Simulation summary

Ga7AlP8 in R3m, neutral P vacancy (site 1 of 8), 48-atom cell, from the pure elements | LDA (remark: doubtful: it includes the strain energy of another functional's geometry) | formation energy E_f: 3.58 eV
C3OZr4 in Cmmm, neutral v_C defect (site 2 of 2), vs. pure elements, 32 atoms/cell | HSE06 (remark: doubtful: it includes the strain energy of another functional's geometry) | formation energy E_f: 1.45 eV
BFe2SiY in I4mm, neutral v_Fe defect, vs. pure elements, 25 atoms/cell | MACE-MPA-0 (machine-learned potential) | formation energy E_f: 1.73 eV
CdPb3Sn2Te6 in Pm, neutral v_Te defect (next to 2 Cd, 2 Pb and 2 Sn), vs. pure elements, 24 atoms/cell | optB88-vdW (remark: doubtful: it includes the strain energy of another functional's geometry) | formation energy E_f: 1.81 eV